DFT results

1. aqueous [Zn(HCO3)(OH)(H2O)3], trigonal bipyramidal, singlet, ligand bound by 1 O, protonated at O; ligand, in any protonation state: carbonate: B3LYP-D4/C-PCM with no outer waters Zn–O(ligand) bond length 2.025 Å, Zn–OH bond length 1.917 Å, d_min(Zn–OH2) 2.102 Å, longest Zn–water bond distance 2.218 Å
2. bare Cu(111), S atom (bonded to 3 Cu of the surface) of reacted COS (split into CO (on Cu) and S (on Cu)), coverage 1.14 per nm²: r2SCAN ΔSCF on r2SCAN+rVV10 geometries (remark: not checked against measurements; other products may be lower) S 2p3/2 core-electron binding energy shift (ΔCEBE) relative to S bound to C in an isolated COS molecule once the adsorbate-free substrate's work function is added -5.25 eV, initial-state contribution to the S 2p3/2 core-level shift relative to S bonded to C in gas-phase COS, with the work function of the adsorbate-free surface added -0.80 eV, S 2p3/2 BE shift due to final-state effects, referenced to S bound to C in COS vapor (WF of the adsorbate-free surface added to the BE) -4.45 eV
3. extra Sr atom in organosilicate glass (SiCOH) with CH2 as a quarter of its bridges, charge 0, mean over cells' lowest sites: DFT-r2SCAN (remark: not checked against measurements; the glass is a bond-switching model) E_sol (ref. bulk Sr) -0.03 eV, solution energy (atomic Sr reference) -1.86 eV
4. InGaZnO4 (P2/m), W on In's site next to interstitial F, Ga and Zn ordered in rows, charge +2, on the In site with 6 O at 2.17 to 2.23 Å, atom: F with 2 In at 2.18 to 2.23 Å, 2 Zn at 2.18 to 2.65 Å and 6 O at 2.24 to 2.62 Å, part of the defect: HSE06 ΔSCF on r2SCAN geometries (remark: such values missed their lab check, which had only other elements) F 1s XPS chemical shift vs. F on the O site (q = +1) -1.24 eV
5. *RuH2(PF3) → *RuH(PF3) + *H on RuAl(100) (Al-terminated): RPBE//rev-vdW-DF2 (remark: this method puts whole depositions too far uphill) ΔE_rxn (species adsorbed separately) 0.75 eV
6. the aqueous conversion of [Pb(C2H4O7P2)(H2O)]²⁻ (distorted pyramidal, with the ion at the apex, singlet, ligand bound by 3 phosphoryl O, protonated at alcohol O) to [Pb(C2H4O7P2)(H2O)2]²⁻ (seesaw, singlet, ligand bound by 2 phosphoryl O, protonated at alcohol O), balanced by liquid water; ligand, in any protonation state: 1-hydroxyethane-1,1-diphosphonate: r2SCAN-D4/SMD//B3LYP-D4 with no outer waters (remark: not checked against measurements) ΔG° at 25 °C 6.5 kJ mol⁻¹
7. the gas-phase dissociative ionization e⁻ + SiMe2(OSiMe3)2 → (CH3)3SiOSi(CH3)2OSi(CH2)(CH3)2⁺ (rearranged) + H + 2 e⁻, parent molecule: octamethyltrisiloxane: r2SCAN-D4//ωB97X-D3(BJ) (remark: not checked against measurements) thermochemical threshold Eth(0 K) 10.06 eV
8. SiMe3(NHSiMe3) adsorbed on hydroxylated wurtzite ZnO(10-10), with 3.0 terminal OH, 3.0 bridging OH and 3.0 H2O per nm², coverage 0.75 per nm², intact: HSE06-D3//r2SCAN+rVV10 (remark: not checked against measurements) adsorption energy, defined as E(adsorbate/surface) − E(surface) − E(free adsorbate) -1.01 eV
9. a shorted capacitor of wurtzite Al0.67Sc0.33N (0001) between Hf-ended HfN(111) electrodes, 8 cation planes thick, ordered alloy with zigzag chains of the rarer cation, rock-salt HfN strained to fit the film, abrupt single-domain model, planes counted from the interface that the polarization points away from: r2SCAN+rVV10 (remark: not checked against measurements) cation–anion polar displacement along the film normal in cation plane 1 0.50 Å, cation–anion polar displacement along the film normal in cation plane 2 0.49 Å, cation–anion polar displacement along the film normal in cation plane 3 0.49 Å, cation–anion polar displacement along the film normal in cation plane 4 0.49 Å, cation–anion polar displacement along the film normal in cation plane 5 0.49 Å, cation–anion polar displacement along the film normal in cation plane 6 0.49 Å
10. Kr–Re pair (neutral atoms, isolated), lowest electronic state found, relative to the separate atoms: scalar-relativistic CCSD(T) (remark: not checked against measurements; lacks spin-orbit coupling, which matters here) interaction energy ΔE_int at 1.1 Å 145.8 eV, interaction energy ΔE_int at 1.2 Å 95.24 eV, interaction energy ΔE_int at 1.3 Å 63.38 eV, interaction energy ΔE_int at 1.4 Å 42.64 eV, interaction energy ΔE_int at 1.5 Å 28.80 eV, interaction energy ΔE_int at 1.6 Å 19.67 eV
11. W(110) (clean surface), reaction HfI4 → HfI4* (between the inhibitors) at a full inhibitor layer of bis(dimethylamino)dimethylsilane (bound by SiMe2(NMe2)2 → SiC4H12N* + C2H6N*; 1.3 per nm²), 1.48 nm² cell: r2SCAN+rVV10 (remark: not checked against measurements; the inhibitors move aside, over an unknown barrier) ΔE, separated reactants → adsorbed products -1.89 eV
12. bond scission of adsorbed BHCl2 that gives BCl2* and H* on nickel (111): harmonic transition-state theory on RPBE//rev-vdW-DF2 log10(kf/s⁻¹) at 200 °C 12.3, log10(kf/s⁻¹) at 300 °C 12.6, log10(kf/s⁻¹) at 400 °C 12.8, log10 of the reverse rate coefficient in s⁻¹ per surface site at 300 °C, for unit coverages of the reacting species 10.2, log10 of the reactive sticking probability at 300 °C -0.8